Computed values

With LDA, we obtain for a substitutional Sn impurity at the As site (Sn_As) (site 2 of 2) in Ca8As5S in I-4 (1 in 10) a N(E) within ~0.4 eV of EF of 0.143 states/eV per atom.